Calculations on a Mo dopant on a Ti site in C54-TiSi2 with PBEsol (remark: not checked against measurements) yield a relaxation volume of -2.6 Å³, a formation energy sensitivity to equibiaxial tensile strain in the (001) plane, ∂E_form/∂ε of 40 meV/% and a strain derivative of the defect formation energy under uniaxial tension along [100] of 17 meV/%.
With r²SCAN, we obtain for a Zr vacancy in ZrSi2 [Cmcm, No. 63] a defect relaxation volume (216-site supercell) of -7.9 Å³ and a d_min(vacancy–Si) of 2.55 angstrom.
With HSE06, we obtain for an Ir dopant on a Si site in zinc blende SiC (in its lowest form at each charge) (remark: not checked against measurements) a charge-state +1 relaxation volume, Fermi level pinned to the valence band edge of 5.3 Å³, a relaxation volume for q = +1, E_F at the CBM of 4.8 Å³, a dΔE_f/dε for (001) in-plane biaxial strain (positive in tension), q = +1, ε_F = 0 at the VBM of -101 meV/% and a rate of change of formation energy with axial tensile strain, stress applied along [110] only, charge +1, electron chemical potential at the valence band maximum of -53 meV/%.
With DD-r2SCAN, we obtain for Tc at an interstitial site in Si (in its lowest form at each charge) a defect relaxation volume for q = 0 of 1.1 Å³, a lower bound over defect orientations of the formation energy change per unit tensile biaxial strain in the (001) plane, defect charge 0 of -23 meV/%, a maximum dE_f/dε over defect orientations for biaxial tensile strain in the (001) plane, charge state 0 of -1 meV/%, a minimum ∂E_form/∂ε over orientations, uniaxial tension along [110] with lateral relaxation, charge state 0 of -11 meV/% and a strain derivative of the defect formation energy for uniaxial stress along [110] (tensile strain positive), charge state 0, maximum over defect orientations of -1 meV/%.
Calculations on a substitutional Co impurity in Nb with r²SCAN (remark: the same calculation in PBEsol missed its lab check) yield a relaxation volume of -7.2 Å³, a formation energy sensitivity to equibiaxial tensile strain in the (110) plane, ∂E_form/∂ε of 37 meV/% and a strain derivative of the defect formation energy under uniaxial tension along [100] of 24 meV/%.
With HSE06, we obtain for Ti on Hf's site next to a vacancy of O in HfO2 [Pca21] (in its lowest form at each charge) (remark: not checked against measurements) a charge-state +2 relaxation volume, Fermi level pinned to the valence band edge of -4.3 Å³, a relaxation volume for q = +2, E_F at the CBM of -1.5 Å³, a dΔE_f/dε for (001) in-plane biaxial strain (positive in tension), q = +2, ε_F = 0 at the VBM of 14 meV/% and a rate of change of formation energy with axial tensile strain, stress applied along [100] only, charge +2, electron chemical potential at the valence band maximum of -18 meV/%.
Calculations on a Cr dopant on an Al site in AlN (in its lowest form at each charge) with HSE06 (remark: not checked against measurements) yield a charge-state +1 relaxation volume, Fermi level pinned to the valence band edge of 0.6 Å³, a relaxation volume for q = +1, E_F at the CBM of 7.6 Å³, a dΔE_f/dε for (001) in-plane biaxial strain (positive in tension), q = +1, ε_F = 0 at the VBM of 73 meV/% and a rate of change of formation energy with axial tensile strain, stress applied along [100] only, charge +1, electron chemical potential at the valence band maximum of 26 meV/%.
Calculations on Fe on Co's site in fluorite-type CoSi2 [Fm-3m] with RPBE (remark: not checked against measurements) yield a relaxation volume of 0.7 Å³, a formation energy sensitivity to equibiaxial tensile strain in the (001) plane, ∂E_form/∂ε of -5 meV/% and a strain derivative of the defect formation energy under uniaxial tension along [100] of -2 meV/%.
With r²SCAN, we obtain for interstitial H diffusion in Pt [Fm-3m, No. 225] (at the highest saddle for diffusion in three dimensions, H next to 6 Pt) (remark: run without spin, though r2SCAN would give the crystal moments; rough, from a coarse k-mesh) a relaxation volume of 3.6 Å³.
Calculations on Zr on Sc's site in L12 Al3Sc [Pm-3m] with PBEsol (remark: not checked against measurements) yield a relaxation volume of -0.3 Å³, a formation energy sensitivity to equibiaxial tensile strain in the (001) plane, ∂E_form/∂ε of 3 meV/% and a strain derivative of the defect formation energy under uniaxial tension along [100] of 1 meV/%.
With HSE06, we obtain for the complex formed by a P dopant on a N site and a Ga vacancy in GaN (in its lowest form at each charge) (remark: not checked against measurements) a charge-state -3 relaxation volume, Fermi level pinned to the valence band edge of 12.3 Å³, a relaxation volume for q = -3, E_F at the CBM of -6.0 Å³, a dΔE_f/dε for (001) in-plane biaxial strain (positive in tension), q = -3, ε_F = 0 at the VBM of -149 meV/%, a dE_f/dε for uniaxial stress ∥ [100] (ε > 0 in tension, q = -3, E_F = E_VBM, min. over orientations) of -69 meV/% and a maximum strain derivative of the defect formation energy over orientations, uniaxial tension along [100], charge state -3, Fermi level at the VBM of -41 meV/%.
Calculations on a Hg dopant on a Si site in zinc blende Si0.5Ge0.5 (an ordered alloy, in its lowest form at each charge) with HSE06 (remark: not checked against measurements) yield a charge-state -1 relaxation volume, Fermi level pinned to the valence band edge of 11.1 Å³, a relaxation volume for q = -1, E_F at the CBM of 13.9 Å³, a dΔE_f/dε for (001) in-plane biaxial strain (positive in tension), q = -1, ε_F = 0 at the VBM of -76 meV/%, a dE_f/dε for uniaxial stress ∥ [110] (ε > 0 in tension, q = -1, E_F = E_VBM, min. over orientations) of -64 meV/% and a maximum strain derivative of the defect formation energy over orientations, uniaxial tension along [110], charge state -1, Fermi level at the VBM of -10 meV/%.
Calculations on a substitutional Ir impurity in C [Fd-3m, No. 227] (in its lowest form at each charge) with r²SCAN yield a defect relaxation volume for q = 0 of 14.2 Å³, a dE_f/dε for biaxial strain in the (001) plane, tension positive, q = 0 of -712 meV/%, a minimum ∂E_form/∂ε over orientations, uniaxial tension along [110] with lateral relaxation, charge state 0 of -385 meV/% and a strain derivative of the defect formation energy for uniaxial stress along [110] (tensile strain positive), charge state 0, maximum over defect orientations of -317 meV/%.
With r²SCAN, we obtain for B on Si's site next to a vacancy of Si in NiSi2 [Fm-3m] (in the lowest form on its migration path) (remark: not checked against measurements) a relaxation volume of -20.5 Å³.
Calculations on the complex formed by an O dopant on a N site and O at an interstitial site in β-Si3N4 (in its lowest form at each charge) with r²SCAN (remark: not checked against measurements) yield a charge-state -1 relaxation volume, Fermi level pinned to the valence band edge of 2.0 Å³, a relaxation volume for q = -1, E_F at the CBM of -0.3 Å³, a dΔE_f/dε for (001) in-plane biaxial strain (positive in tension), q = -1, ε_F = 0 at the VBM of -100 meV/%, a dE_f/dε for uniaxial stress ∥ [100] (ε > 0 in tension, q = -1, E_F = E_VBM, min. over orientations) of -129 meV/% and a maximum strain derivative of the defect formation energy over orientations, uniaxial tension along [100], charge state -1, Fermi level at the VBM of 51 meV/%.
Calculations on F on O's site next to a vacancy of Al in theta-Al2O3 [C2/m] (in its lowest form at each charge) with HSE06 (remark: not checked against measurements) yield a charge-state -1 relaxation volume, Fermi level pinned to the valence band edge of -3.1 Å³ and a relaxation volume for q = -1, E_F at the CBM of -10.4 Å³.